Compound	Symmetry	System	experiment	Method	Remark	Result
SbAsS3	P2_1/c	-	SbAsS3 (amorphous): optical gap 1.87 eV (film, 298 K, indirect allowed Tauc fit, after 532 nm laser illumination, optical transmission)	HSE	-	calculated minimum direct band gap 2.69 eV; calculated band gap with SOC 2.44 eV
MgGa4SnTe4I4	P3m1	interstitial H	-	r2SCAN+rVV10, against HSE06's band edges	-	donor ionization energy 1.00 eV; acceptor transition level relative to the valence band maximum 0.30 eV; deepest defect transition level, from the nearer of the VBM and CBM 0.30 eV; ΔE_form(H_i, q = +1, EF = E_VBM) for a H2 gas reservoir 1.22 eV
SnPt4Rh2Mg5(106)	P4/mmm	-	-	r²SCAN	on (106), S next to Mg and Rh, H to Rh	dissociative chemisorption energy of H2S with fragments on neighbouring sites at the r²SCAN level -2.18 eV
Sr3Li2B26	Cmmm	compare: mixture	-	LDA against the same mixture relaxed again	-	formation energy with respect to competing phases (LDA) 42 meV/atom
AlRbGeO4	P31c	ion: Cu, by: interstitial, directions: 1	-	a search for hops corrected in HSE06 (with a learned potential, which alone relaxed some or all structures)	here with no correction for the supercell's size	HSE06 migration barrier of interstitial Cu along the lowest-energy path 1.02 eV
Ca3MgGa6O14	Cm	-	-	HSE	-	net spin moment 0.0 Bohr magnetons per atom
SrPbYTaO6	R3	-	-	HSE	-	calculated minimum direct band gap 4.87 eV; calculated band gap with SOC 4.46 eV
LiCu2PS4	Pmn21	-	-	HSE	-	calculated band gap Eg 2.9 eV
Sn2Ge3Si14	C222_1	-	-	HSE	-	calculated minimum direct band gap 1.14 eV
Na5Au3Hf4O12	P-62m	-	-	r²SCAN	-	shear modulus 38 GPa; modulus of elasticity 99 GPa
CdCl2·H2O	C2/m	-	-	HSE06+D3	-	volume per atom 17 Å³ per atom
GaZnCuSrS4	Cc	-	-	r²SCAN	-	density 4.04 g/cm³; decomposition energy ΔEd (compound minus competing phases) 47 meV/atom; energy of cohesion 3.90 eV atom⁻¹
Ti3Sc4N5	P6_3/mmc	-	-	r²SCAN	-	B0 185 GPa
GaCaGeN3	Cc	-	-	r²SCAN	-	E_f -0.8 eV atom⁻¹
BiAgO3	Im-3	-	BiAgO3 (ilmenite-type, R-3): density 8.18 g/cm³ (296 K, from unit cell, neutron powder diffraction)	r²SCAN	-	density 8.58 g/cm³; energy of cohesion 3.42 eV atom⁻¹; N(EF) 0.391 per eV per atom
In8Sc7CaTe16	C2/m	hydrogen interstitial	-	r²SCAN	-	binding energy for single-H insertion -1.29 eV; ΔV on adding one H atom -9.0 Å³; change in total magnetization of the cell upon insertion of one H atom 0.00 μB